First-principles data

A (111)-oriented surface of Ag$_2$CdSnSeS$_3$ (space group Cm, #8) (top layer S, then Sn, from the bulk band edges) was studied in r2SCAN+rVV10, where its electron affinity χ equals 5.16 eV.